Calculations on Br4Cl2K2Re (C2/m) with r²SCAN+rVV10 yield an average on-site plus induced spin moment μs per Re of 3 μ_B.

Calculations on CaIrO8Zr2 (Cmmm) with DFT-r2SCAN yield an average on-site plus induced spin moment μs per Ir of 2.65 μ_B.

With DFT-r2SCAN, we obtain for Ag2Ca2IrO6 (C2/m) an average on-site plus induced spin moment μs per Ir of 3 μ_B.

Calculations on BrFMn (P2_1/m) with r²SCAN+U+rVV10 yield an average on-site plus induced spin moment μs per Mn of 5 μ_B.